Calculated properties

Compound & Space group & Theory & Perceptual lightness L* & Redness (a*) & Yellowness (b*) & CIELAB chroma \\
\hline
hexagonal Sc$_{3}$Cu$_{2}$In$_{3}$ & P-62m & DFT-r2SCAN & 78 & -2 & 9 & 9 \\
cubic CuZr$_{4}$S$_{8}$ & F-43m & DFT-r2SCAN & 67 & 2 & 7 & 8 \\
tetragonal BaIr$_{2}$Sn$_{2}$ & I4/mmm & DFT-r2SCAN & 77 & -4 & 5 & 6 \\
monoclinic Ta$_{4}$CS$_{5}$ & C2/m & DFT-r2SCAN & 74 & -1 & 2 & 2 \\
hexagonal SrRh$_{3}$Ge$_{2}$ & P6/mmm & DFT-r2SCAN & 83 & -2 & 13 & 13 \\
orthorhombic Mg$_{8}$PdSn$_{2}$ & Immm & DFT-r2SCAN & 88 & -1 & -1 & 2 \\
tetragonal YPt$_{8}$ & I4/mmm & DFT-r2SCAN & 83 & 2 & 7 & 7 \\
cubic MnNiRhSn & F-43m & DFT-r2SCAN & 72 & -4 & 5 & 7 \\
tetragonal NbRuPtZn & I-4m2 & DFT-r2SCAN & 79 & 0.00 & -1 & 1 \\
tetragonal Sc$_{2}$MgH$_{2}$ & I4/mmm & DFT-r2SCAN & 81 & -1 & 10 & 10 \\
tetragonal Pd$_{2}$Ge & I4/mmm & DFT-r2SCAN & 81 & -1 & 13 & 13 \\
tetragonal Pd$_{12}$Cu$_{3}$Ga & P4/mmm & DFT-r2SCAN & 85 & 0.00 & 4 & 4 \\